Simulation summary

Calculations on an ordered alloy with P substituting for 1 of 16 Ru atoms in Ru (ruthenium) (space group P63/mmc) (neutral Ru15P cell of symmetry Pm, in tension along [0001], other stresses relaxed) with r²SCAN (remark: run without spin, though a magnetic state lies lower at the highest stress; the cell distorts with no load, and only one orientation of that was followed) yield a true stress at 10.6% tensile strain of 30.5 GPa, a true stress at 11.2% tensile strain of 29.7 GPa and a true stress at 12.5% tensile strain of 28.7 GPa.
Calculations on the F(O)–Cl(O) complex in α-alumina (charge-state-specific ground-state geometry) with DD-r2SCAN (remark: not checked against measurements) yield a relaxation volume ΔV_rel of the 0 charge state of 18.2 Å³, a rate of change of formation energy with (001) in-plane biaxial tensile strain at charge 0 of -586 meV/%, a lowest slope of formation energy vs. tensile strain among defect orientations, uniaxial stress along [100], charge 0 of -274 meV/% and a highest slope of formation energy vs. tensile strain among defect orientations, uniaxial stress along [100], charge 0 of -133 meV/%.
Calculations on the N-for-O substitution in amorphous Ga-Zn oxide with 1 Ga to every 2 Zn (on a fourfold O site with Ga (1.89, 1.95 Å) and Zn (2.09, 2.15 Å) neighbors in the pristine host, Fermi energy at the conduction band edge, with respect to ½N2 and ½O2) with HISS (remark: a learned potential made the glass; not checked against measurements, and a related check on crystals missed; a single hole may be bound too weakly; one site in one model; may include the glass's own relaxation) yield a ΔE_f (charge 0) of 4.49 eV.
With r2SCAN+rVV10, we obtain for AlN(10-10):OH,H (one OH per top Al, one H per top N) + 8.6 HCl nm⁻² (cell area 0.93 nm²) (remark: a rebuilt layer, which a real surface needn't reach; the starting surface has a lower form) a mean QTAIM (Bader) atomic charge of added H bonded to 1 N of 0.48 e and a mean H-N bond length for added hydrogen bonded to 1 N of 1.035 angstrom.
With r2SCAN ΔSCF on r2SCAN+rVV10 geometries, we obtain for a surface Y atom (bonded to 5 O, and to Cl of the adsorbate; 1.4 Å below the adsorbate-free surface's top heavy atom) beside reacted MoO2Cl2 (split into ClMoO2 (on O and Y) and Cl (on Y)) on Y2O3(111) (bixbyite, fluorinated, bridging F at 3.1 nm⁻²) (adsorbate coverage of 0.52 per nm²) (remark: its lab check passed, but had no case like this; its calibration, in a metal, may not carry over; other products may be lower; less sure for a transition metal in a compound) a BE(Y 3d5/2) relative to E_vac of the surface prior to adsorption (single-line experimental calibration) of 161.38 eV.
With r2SCAN on HSE06 geometries, we obtain for Hg on Si's site in zinc-blende SiGe (space group F-43m) (an ordered alloy, charge +1, spin 3/2, about Td symmetry, nucleus: Ge with 4 Si at 2.40 Å, 6.08 Å from the atom with the most spin, mean of 12 alike) (remark: the ground state is unsure; probably depends on the cell's size; sensitive to the k-mesh) a spin density integrated over the atom's Voronoi cell of 0.033 electrons.
With r2SCAN+rVV10, we obtain for the etch reaction CuI(s) + CH4(g) → Cu(CH3)(g) + HI(g) of bulk CuI (space group F-43m) a ΔE_overall per atom removed of 4.54 eV.
Calculations on an In atom (bonded to 6 O; 3.34 Å from the defect) at interstitial H (charge -1; as H on metal; nearest metals In at 1.9 Å, In at 1.9 Å, Ga at 2.3 Å, In at 3.2 Å and Ga at 3.3 Å) in non-crystalline In-Ga oxide of metal composition In:Ga = 2:1 with r²SCAN (remark: such values missed their lab check, which had only other elements; a learned potential made the glass; usually not the lowest form at this charge) yield a ¹¹⁵In quadrupole coupling C_Q (eQV_zz/h) of 169 MHz and an electric field gradient asymmetry parameter of 0.41.
With RPBE//rev-vdW-DF2, we obtain for the reaction SiBrI3* → SiBrI2* + I* on Si-terminated ZrSi2(021) (axes c < a < b) (remark: not checked against measurements; an adsorbed state has a lower form, perhaps behind a barrier) a reaction energy E_rxn, non-interacting separate adsorbates of -1.67 eV.
With optB86b-vdW on r2SCAN geometries, we obtain for a Sn(W) center in WN (tungsten mononitride) (space group Pm-3m) (remark: not checked against measurements) a heat of solution of tin (references: bulk Sn and bulk W) of 4.18 eV.
Calculations on rupture of the Si–O bond of SiF3-OSi(OH)3 (a molecular model of SiO2) by F⁻-assisted water attack in aqueous medium (extra explicit waters: 3, etchant: 1 M, mechanism: associative) with PBE0-D3(BJ)/SMD//B3LYP-D4 (remark: this method missed its lab check) yield a ΔG_PC relative to isolated reactants (T = 25 °C) of -21.0 kJ mol⁻¹.
With ωB97M-V//r2SCAN+rVV10, we obtain for the reaction Al(Me2amd)3* → Al vacancy + Al(Me2amd)3(g) (Me2amd = N,N'-dimethylacetamidinate) at a top Al atom (originally bonded to 6 F) on alpha-AlF3 (01-12), 6-fold coordinated site (cell area 1.92 nm²) (remark: not checked against measurements; a state may be metastable) an energy change on desorption of the etch product of 4.65 eV.
With rev-vdW-DF2//r2SCAN+rVV10, we obtain for the reaction Hf(Me2amd)2* + 2 F* → HfF2(Me2amd)2(g) (Me2amd = N,N'-dimethylacetamidinate) at the added Hf atom (originally bonded to 6 F) on (100) HfF4 with one additional HfF4 unit (cell area 1.52 nm²) (remark: not checked against measurements) an energy change on desorption of the etch product of 2.58 eV.
With r²SCAN, we obtain for a Ga dangling bond back-bonded to three N atoms near the interface of SiO2 on the polar faces of Al0.25Ga0.75N (0.6 Å into the Al0.25Ga0.75N from interface 1, the metal face, (0001), of Al0.25Ga0.75N against SiO2, total charge 0, reaction: among the atoms of Ga-H + HF, a step that breaks Ga-H and F-H and forms Al-F and H-H) (remark: one path at one site in one model; a more direct path may be much lower; an end point may not be fully relaxed; the path dips below its start; only H's modes are counted; not checked against measurements) a zero-point vibrational energy (ZPVE) correction to the forward barrier height, with H of -0.046 eV, a zero-point energy of the transition state minus that of the reactant state, with deuterium of -0.033 eV, a zero-point correction to the reverse barrier with hydrogen of -0.061 eV, a ZPVE correction to the reverse reaction barrier with D of -0.043 eV, a zero-point energy of the products minus that of the reactants, with hydrogen of 0.015 eV and a ZPE correction to ΔE_rxn with D in place of H of 0.010 eV.
Calculations on antimony solute at the Σ3[1-10](111) symmetrical tilt grain boundary in body-centered cubic molybdenum (one impurity atom per 0.69 nm²) with r²SCAN (remark: only its sign was checked against measurements) yield a Rice-Wang ΔW_sep per solute, no solute migration to a better surface site after cleavage (< 0 embrittling) of -1.86 eV and a change in work of separation per area, solute retained at the site exposed by cleavage of -0.43 J/m2.
With HSE06, we obtain for the Cu(i)–Sn(Hf) complex in monoclinic hafnium oxide (space group P21/c) (charge-state-specific ground-state geometry) (remark: the supercell may bias an open shell's anisotropy; not checked against measurements) an algebraically smallest eigenvalue of P_ij, the elastic dipole tensor, in the +2 charge state with E_F at the valence-band edge (positive if the crystal expands) of 2.7 eV, an intermediate principal value of the force dipole tensor (elastic dipole, positive for dilation of the crystal) in the +2 charge state, E_F at the valence band top of 10.5 eV and a highest principal component of the elastic dipole tensor, P_max (charge state +2, Fermi level at the valence band maximum, positive for expansion of the host) of 14.1 eV.
With HISS, we obtain for N vacancy close to the GaN(1-100)/Si3N4 interface (3.4 Å into the GaN from interface 2, site bonded to 4 Ga) (remark: one site in one model; the same calculation in HSE06 missed its lab check) a defect effective U parameter centered on charge state 0 of 0.10 eV.
Calculations on the wet-etch step in which HF and H3O⁺ in water jointly break the Ge-Si bond of the SiGe cluster model GeH(SiH3)(OH)-SiH3 (direct mechanism with no adduct intermediate, 3 additional explicit waters, preformed etchant complex at 1 mol/L) with ωB97M-V/SMD//B3LYP-D4 (remark: this method missed its lab check) yield an E_el(reactant complex) − E_el(separated reactants) of -49.8 kJ mol⁻¹, an electronic energy of the transition state with respect to the isolated reactants, Ge-F bond forming while Ge-Si breaks with transfer of 3 H of 96.0 kJ mol⁻¹ and an electronic energy of the exit-channel complex relative to the separated-reactant asymptote of -75.2 kJ mol⁻¹.
With rev-vdW-DF2 with HSE06 band edges, we obtain for a Ta(i) center in ordered ZnSe0.25S0.75 (space group P-43m) (ordered structure, atoms exchanged with the bulk elements) (remark: a lower state may be missing; not checked against measurements) a defect formation enthalpy with the Fermi energy at midgap of 4.10 eV and a thermodynamically stable charge state at E_F = E_VBM + E_g/2 of 2 e.
Calculations on Ge (Fd-3m) with V on 1.56% of the Ge sites (6.8×10²⁰ cm⁻³) (periodic array of neutral dopants, at the undoped r2SCAN lattice, no spin-orbit coupling, conduction band edge taken at L) with HSE06 on r2SCAN geometries (remark: not checked against measurements) yield an impurity potential seen by holes 0.38 eV from E_V at a crystal momentum transfer of 0.55 Å⁻¹ (rms matrix element × V_cell) of 68 eV Å³.
Calculations on the recoil ejection of ZrF from the surface of fluorinated m-ZrO2 (001) bearing 7.5 bridge-bonded F per nm² (ZrF (bridging ligands included) given a 12.28 eV kick normal to and out of the surface, 4 Zr-O, 1 Zr-F and 1 F-Zr bonds to the surface, Zr lying 1.14 Å below the top atom, 1.07 nm² lateral cell, 0 K, one MD run, desorbing fragment = kicked atoms with retained ligands, minus any that broke loose) with r2SCAN molecular dynamics (remark: may be off, as the trajectory didn't conserve energy well) yield a spin moment integrated in the departing fragment's atomic spheres at 13.1 fs of 0.00 μB, a spin moment integrated in the departing fragment's atomic spheres at 24.33 fs of 0.00 μB, a spin moment integrated in the departing fragment's atomic spheres at 39.8 fs of 0.00 μB, a spin moment integrated in the departing fragment's atomic spheres at 56.89 fs of 0.00 μB, a spin moment integrated in the departing fragment's atomic spheres at 79.88 fs of 0.00 μB and a spin moment integrated in the departing fragment's atomic spheres at 111.5 fs of 0.00 μB.
With HSE06, we obtain for a Si vacancy with added 2 H near the interface of Si4O5N2 on Si(001) (3.4 Å into the Si from interface 1) (remark: one site in one model) a net spin magnetic moment in charge state +2 of 0.00 μB.
With r²SCAN, we obtain for B on C's site next to interstitial H in 4H-SiC (space group P63mc) (on the quasi-cubic site of C, net spin 1 μB at charge -1 and 0 μB at charge -2) (remark: one charge is never the lowest (negative U); the pair isn't bound at some charges; such values missed their lab check) a reorganization energy in charge state -1, from the optimized geometry of charge state -2 of 0.91 eV.
Calculations on a C atom (in a molecule with no bond to the surface; bonded to 3 H and O) of intact adsorbed Hf(MeCp)2Me(OMe) on α-cristobalite SiO2(101) with 2.4 OSiMe3 and 2.4 OH per nm² (coverage 0.61 per nm²) with r2SCAN+rVV10 (remark: one of several forms of this termination) yield a bond length d(C-H) of 1.10 angstrom, a bond length d(C-O) of 1.39 angstrom and a vertical offset Δz from the highest non-H atom of the pre-adsorption surface of -0.9 angstrom.
With r²SCAN, we obtain for hcp Zr (10-16)[1-210] symmetric tilt boundary (remark: this method missed its lab check) a grain boundary formation energy of 0.725 J/m2 and an excess volume per area, ΔV/A of 0.10 angstrom.
Calculations on cleavage through a sheet of Ir on Cu sites in the (100) plane of Cu (space group Fm-3m) (3.92 Ir per nm² or 1 per 4 primitive cells of the plane, neutral cell, cut between atomic planes 1.79 Å apart, with Ir in the crystal before cleaving) with r²SCAN yield a q_Bader(Ir) of -0.67 e and a shortest Ir-Cu interatomic distance of 2.527 angstrom.
Calculations on a Ni(Ga) center in ordered Ga0.5Al0.5Sb (space group P-4m2) (alloy with an ordered atomic arrangement) with HSE06 yield a d_NN(Ni–Sb) at q = 0 of 2.55 angstrom, a displacement of Ni from the lattice site in charge state 0 of 0.12 angstrom, a d_NN(Ni–Sb) at q = -1 of 2.57 angstrom, a displacement of Ni from the lattice site in charge state -1 of 0.13 angstrom, a d_NN(Ni–Sb) at q = -2 of 2.53 angstrom and a displacement of Ni from the lattice site in charge state -2 of 0.08 angstrom.
With HSE06 ΔSCF on r2SCAN+rVV10 geometries, we obtain for a surface O atom (bonded to H and Ta, and to Hf of the adsorbate; donating an H bond to O; 1.1 Å below the adsorbate-free surface's top heavy atom) beside the adsorbed product of the step O-Hf(NEtMe)3* + H2O → O-Hf(NEtMe)2(OH)* + HNEtMe (earlier: Hf(NEtMe)4 binds at O-H and loses NEtMe as HNEtMe) on a-Ta2O5 (4.7 OH/nm²) (adsorbate coverage of 0.79 per nm²) (remark: its lab check passed, but had no case like this; one small patch, and a learned potential made the glass; the surface is metastable, as it has a lower form; the product may have lower forms) a BE(O 1s) relative to E_vac of the surface prior to adsorption (single-line experimental calibration) of 536.40 eV and a ΔBE(O 1s) vs. the substrate peak of 1.09 eV.
With CCSD(T)//ωB97X-D3(BJ), we obtain for the gas-phase dissociative ionization e⁻ + Nb(OMe)3 → Nb(OMe)2⁺ + OCH3 + 2 e⁻ (remark: not checked against measurements) a thermochemical onset at 0 K of 11.08 eV.
With HSE06 ΔSCF, we obtain for an O atom (bonded to 1 Al at 1.80 Å, 1 Ga at 1.87 Å and 1 In at 2.20 Å; 0.2 Å into the amorphous Al2O3 from the interface) in a stack of amorphous Al2O3 on amorphous In3GaZn2O8 (remark: atoms' shifts narrowly missed their lab check; one small model of the interface) an oxygen 1s binding energy minus its average over the interior of the amorphous Al2O3 layer of -0.11 eV.
Calculations on a single Co adatom on one layer of pseudomorphic Rh on Ir(111) with r2SCAN+rVV10 (remark: the added element's arrangement is assumed) yield a closest Rh separation at the diffusion saddle point (lowest-barrier hop) of 2.36 angstrom, a transition-state height above the clean surface's topmost atom, for the lowest-barrier hop of 1.88 angstrom, a Bader charge at the saddle point of the lowest-barrier hop of 0.37 e and a magnitude of the adatom's Hirshfeld spin moment at the transition state of the lowest-barrier hop of 2.36 μB.
With HSE06-D3//r2SCAN+rVV10, we obtain for ZrCl4 adsorbed on Si(111), with one F on each top Si atom (coverage 0.87 per nm², intact) (remark: not checked against measurements; an idealized termination; at best metastable, as a reacted form is lower in r2SCAN+rVV10) an adsorption energy E_ads (negative = exothermic) of -0.47 eV.